Calculated properties

[TASK] NbLa₂KO₆ (C2/m, monoclinic), +1% biaxial strain in the (001) plane: calculated lowest direct band-gap energy E_dir = 5.114 eV
[HSE06] ZrMgSe₂ (P6₃/mmc, hexagonal): calculated lowest direct band-gap energy E_dir = 1.290 eV
[DD-PBE0] Al₂BNP₂ (Cm, monoclinic): calculated lowest direct band-gap energy E_dir = 1.091 eV
[HISS] AlInPSb (R3m, rhombohedral), on the lattice of InAlAsSb: calculated lowest direct band-gap energy E_dir = 0.551 eV